Computed values

| formula | space group | case | theory | remark | result |
|---|---|---|---|---|---|
| Pb₂Mg₃As₂O₂ | I4/mmm, no. 139 | Mgᵢ× defect, 36-atom supercell | HSE | - | calculated widest gap near the Fermi level 0.863 eV; calculated gap between filled and empty levels 0.863 eV |
| Ag₂InSn | P4/mmm, no. 123 | V_{In}× defect, 32-atom supercell | GGA-PBEsol | - | mean outward shift of the defect site's first shell of neighbours -0.087 Å; largest shift of a host atom 0.224 Å |
| GeSb₂Te₄ | R-3m, no. 166 | (10-11) facet, 3.7-Å-thick slab | GGA-PBEsol | - | work function 4.9 eV |
| TaRuN | P4/nmm, no. 129 | - | PET-OMat-S (machine-learned potential) | - | volume 12 Å³/atom |
| pseudocubic CdIn₂Se₄ | - | Fᵢ× defect, pure-element reservoirs, 28-atom supercell | DFT-LDA | doubtful: it includes the strain energy of another functional's geometry | formation energy -2.0 eV |
| Al₂NP | R3m, no. 160 | (11-20) facet, 3.5-Å-thick slab | GGA-PBEsol | - | ionization potential 5.9 eV |
| A15 V3Ir | Pm-3n | neutral V-on-Ir antisite, 32-atom cell, V-rich | PET-OMat-S (machine-learned potential) | - | formation energy -0.2 eV |
| WMoO₆ | Pmn2₁, no. 31 | isolated sheet, layer number N = 1 | r2SCAN+rVV10 | doubtful | electron affinity 7.0 eV |
| SnSi₃ | P3m1, no. 156 | (11-20) facet, hydrogen-terminated film, 6.0 Å thick | DFT-LDA | - | electron affinity 3.2 eV |
| beta-Li₃PO₄ | - | Mn_{Li} defect (site 1 of 2), doped with 8.33% manganese | GGA-PBEsol | - | net spin moment of the cell 4.031 μB; largest spin moment on one atom 3.694 μB |
| InGaO3 | P63/mmc | neutral In-on-Ga antisite, 30-atom cell, from the pure elements | DFT-LDA | doubtful: it includes the strain energy of another functional's geometry | formation energy 0.7 eV |
| KLi₂PS₄ | I-42m, no. 121 | (100) facet, 13.0-Å-thick slab | GGA-PBE | - | surface energy 0.2 J/m2 |